{"compound": "KTlCl4", "space_group": "I41/a", "system": "(001) surface, 3.8 Å film", "method": "PBEsol+D3(BJ)", "electron affinity χ [eV]": 4.3}
{"compound": "MgHg2SSe2 (0 1 0)", "space_group": "Cmc21", "system": "film thickness 10.9 Å", "method": "DFT (LDA)", "electron affinity χ [eV]": 4.8}
{"compound": "trigonal Na3InCl6 (0001)", "space_group": "P-31c", "system": "film thickness 6.2 Å", "method": "DFT (r2SCAN)", "electron affinity χ [eV]": 2.5}
{"compound": "InGa2BAs4 (0 1 0)", "space_group": "Cm", "system": "film thickness 7.8 Å", "method": "DFT (r2SCAN)", "electron affinity χ [eV]": 4.1}
{"compound": "Ca2Pd", "space_group": "P-62m", "system": "(10-10) surface, 6.8 Å film", "method": "DFT (LDA)", "electron affinity χ [eV]": 1.8}
{"compound": "KTcO3", "space_group": "P21/m", "system": "(001) surface, 6.5 Å film", "method": "hybrid DFT (HSE06)", "electron affinity χ [eV]": 2.0}
{"compound": "Pb2CdSeTe2 (1 1 0)", "space_group": "C2/m", "system": "film thickness 8.3 Å", "method": "TPSS", "electron affinity χ [eV]": 3.4}
{"compound": "SnSi2Ge3 (0 1 0)", "space_group": "Cmc21", "system": "hydrogen-terminated film, 10.5 Å thick", "method": "DFT (r2SCAN)", "electron affinity χ [eV]": 3.6}
{"compound": "Cs5AuAs2 (11-20)", "space_group": "R-3m", "system": "film thickness 15.3 Å", "method": "HSE12", "electron affinity χ [eV]": 1.4}
{"compound": "BiF3 (1 0 0)", "space_group": "Pnma", "system": "film thickness 13.0 Å", "method": "AM05", "electron affinity χ [eV]": 2.8}
{"compound": "Bi2Sb4S4Te5", "system": "Ge substituting for Bi (next to 2 S and 4 Te) in a sheet, 1 in 4", "method": "HISS", "remark": "doubtful", "electron affinity χ [eV]": 5.2}
{"compound": "BaSrNCl (11-20)", "space_group": "R3m", "system": "film thickness 3.9 Å", "method": "DFT-PBEsol", "electron affinity χ [eV]": 1.4}
{"compound": "Pb6S2SeTe3 (0 1 0)", "space_group": "C2/m", "system": "film thickness 19.7 Å", "method": "r²SCAN+rVV10", "electron affinity χ [eV]": 4.0}
{"compound": "BaVRuO6 (11-20)", "space_group": "P312", "system": "film thickness 7.7 Å", "method": "DFT (r2SCAN)", "remark": "not the ground state", "electron affinity χ [eV]": 4.8}
{"compound": "YTaN2O (1 1 0)", "space_group": "Pmc21", "system": "film thickness 12.5 Å", "method": "HSEsol", "electron affinity χ [eV]": 3.1}
{"compound": "Al4NP3 (11-20)", "space_group": "R3m", "system": "film thickness 7.4 Å", "method": "DFT-PBEsol", "electron affinity χ [eV]": 4.2}
{"compound": "YWN3", "space_group": "Ama2", "system": "(100) surface, 3.7 Å film", "method": "hybrid DFT (HSE06)", "electron affinity χ [eV]": 2.5}
{"compound": "Mg5S4Se", "space_group": "I4/mmm", "system": "(100) surface, 3.7 Å film", "method": "HISS", "electron affinity χ [eV]": 3.0}
{"compound": "Si2Te2I", "space_group": "P-1", "system": "nanosheet, 2-layer", "method": "rVV10", "electron affinity χ [eV]": 3.8}
{"compound": "LuSbI6", "space_group": "C2", "system": "nanosheet, 3-layer", "method": "SCAN+rVV10", "electron affinity χ [eV]": 3.6}
{"compound": "In3AsS3", "space_group": "Cm", "system": "(010) surface, 10.1 Å film", "method": "rMS-RPBEl", "electron affinity χ [eV]": 4.2}
{"compound": "NaAcTe2", "system": "(11-20)-oriented film, approximately 9 Å thick, {110} in cubic notation, with bismuth replacing the outermost actinium", "method": "DFT-PBEsol", "electron affinity χ [eV]": 3.9}
{"compound": "Zr2N2O", "space_group": "I4/mmm", "system": "(101) surface, 3.8 Å film", "method": "DFT (LDA)", "electron affinity χ [eV]": 2.7}
{"compound": "In4PAs3 (0 1 0)", "space_group": "Cm", "system": "film thickness 10.7 Å", "method": "DFT (r2SCAN)", "electron affinity χ [eV]": 4.1}